Task: estimate the HSE06 at r²SCAN's lattice result for Si_Ga–Be_Ga in hexagonal GaN (charge 0, Cs symmetry, local vibrational mode: the 2nd highest of 9, mainly a stretch of N-Si) (remark: may lie within the host's longitudinal optical band).
Answer: harmonic wavenumber 776 cm-1

Task: estimate the HSE result for Hf_Zr–C_O in monoclinic ZrO₂ (charge +1, spin 1/2, on the O site with 3 Zr at a mean 2.09 Å, about C1 symmetry, nucleus: C with 1 O at 1.44 Å, 1 Zr at 2.15 Å and 1 Hf at 2.22 Å, part of the defect and with the most spin).
Answer: principal ¹³C hyperfine value (smallest in size) 16.8 MHz, principal ¹³C hyperfine value (middle in size) 24.3 MHz, principal ¹³C hyperfine value (largest in size) 208 MHz and core-polarization part of the isotropic ¹³C hyperfine coupling -71.4 MHz

Q: What does r²SCAN on r²SCAN+rVV10 geometries give for a C atom (bonded to 3 H and C) of intact adsorbed BuPO3H2 on hydroxylated anatase TiO₂ (001) facet with 4.7 singly coordinated OH groups per nm² (coverage 0.78 per nm²) (remark: the real surface's full reconstruction is left out)?
A: The Bader charge of C (ground state) is 0.11 e, the Bader charge of C (with the core hole, counting its charge) is -1.09 e and the adsorbate's gain of Bader electrons with the core hole (which overstates the charge transfer) is 0.07.

Q: What does r²SCAN with semicore states give for an O atom (bonded to 1 In and 3 Zn at 1.95 to 2.14 Å) in a-InZnO (In:Zn = 1:3) (defect-free, quenched sample 6) (remark: such values missed their lab check; a learned potential made the glass)?
A: The quadrupole coupling C_Q of ¹⁷O is -2.45 MHz.